Calculated properties

Compound & System & Theory & Remark & Result \\
\hline
Sr-doped, O-deficient tetragonal ZrO2 (P42/nmc) with Sr on 3.12% of cation sites and compensating vacancies on 1.56% of O sites & in-plane lattice fixed to the polar phase's (111) plane at +2% biaxial strain, most stable orientation of this phase, one Zr31SrO63 special quasirandom structure & r2SCAN & not checked against measurements; the tetragonal cell is distorted, and is tetragonal only on average & calculated energy gap (counting any defect levels) 4.14 eV \\
(110) superlattice composed of the perovskites SrTiO3 and BaZrO3 & 3 and 1 cation planes in turn, stress-free, space group Pmc21 & DD-PBE0 on r2SCAN+rVV10 geometries & not checked against measurements & calculated energy gap 3.81 eV \\
planar-constrained hexagonal h-GaN with 16.7% of the cations replaced by Y & epitaxially strained to the (0001) plane of the wurtzite phase at +3% biaxial strain, single Ga40Y8N48 SQS & LDA & the same calculation in HSE06 missed its lab check & calculated energy gap (counting any defect levels) 1.47 eV \\
wurtzite AlN with Sc on 50% of the cation sites & (0001) film at -1% biaxial strain, one quasi-random Al24Sc24N48 cell & HSE06 on r2SCAN+rVV10 geometries & this method missed its lab check & calculated energy gap (counting any defect levels) 4.07 eV \\
rutile TiO2/SnO2 (101) superlattice & 2 cation layers alternating with 1, no applied stress, P21/c space group & PBEsol & not checked against measurements; the rutile cell can't hold a distortion that may lower it & calculated energy gap 2.20 eV \\
tetragonal (P42/nmc) ZrO2 with Sr on 3.12% of the cation sites and Ta on 6.25% of the cation sites & stress-free, one quasi-random Zr29Ta2SrO64 cell & HSE06 & not checked against measurements; the tetragonal cell is distorted, and is tetragonal only on average & calculated energy gap (counting any defect levels) 5.42 eV \\
Mg-doped, O-deficient tetragonal ZrO2 (P42/nmc) with Mg on 3.12% of cation sites and compensating vacancies on 1.56% of O sites & in-plane lattice fixed to the polar phase's (111) plane at 0% biaxial strain, most stable orientation of this phase, one Zr31MgO63 special quasirandom structure & HSE06 on r2SCAN+rVV10 geometries & not checked against measurements & calculated energy gap (counting any defect levels) 5.63 eV \\
perovskite polymorph of CaTiO3 & (001) film at +2% biaxial strain, space group Pmn21 & HSE06 on r2SCAN+rVV10 geometries & not checked against measurements & calculated energy gap 4.23 eV \\
antipolar Pbca HfO2 co-doped with 3.12% Al and 3.12% Sc on the cation sublattice and charge-compensated by 1.56% vacancies on the O sublattice & fully relaxed, single Hf30AlScO63 SQS & r2SCAN & not checked against measurements & calculated energy gap (counting any defect levels) 4.41 eV \\
Sn-doped polar orthorhombic (Pca2_1) HfO2 with Sn on 3.12% of the cation sites and uncompensated vacancies on 3.12% of the O sites & fully relaxed, one Hf31SnO62 SQS, uniform shift-across (SA) switching path through Pbcm, O passing through the cation planes & HSE06 on r2SCAN+rVV10 geometries & - & calculated energy gap (at the transition state) 2.39 eV \\
orthorhombic Pbcn HfO2 & at zero stress & LDA & - & calculated energy gap 4.83 eV \\
vacancy-compensated Cr-doped Hf0.5Zr0.5O2 in the antipolar Pbca structure, 6.25% Cr on cation sites, 1.56% V_O on O sites & fully relaxed, single Hf15Zr15Cr2O63 SQS & r2SCAN & not checked against measurements & calculated energy gap (counting any defect levels) 2.77 eV \\